First-principles data

Formula & Functional & Remark & Reaction energy for dissociation at 0 K [eV] \\
\hline
gas-phase dissociation BMe2Cl⁻ → BMe2⁻ + Cl & ωB97M-V//ωB97X-D3(BJ) & not checked against measurements; the ion is at best metastable & 4.89 \\
gas-phase dissociation AlMe2(GeH3)⁺ → AlMe2⁺ + GeH3 & ωB97M-V//ωB97X-D3(BJ) & not checked against measurements & 0.73 \\